Computed values

ZnAl2ZrN4 [Pm]
functional: MACE-MPA-0+D3(BJ) (machine-learned potential)
energy of formation: -1.15 eV/atom

monoclinic BeSn2Te4Zn [#12]
functional: MS0
remark: doubtful: it includes the strain energy of another functional's geometry
energy of formation: -0.10 eV/atom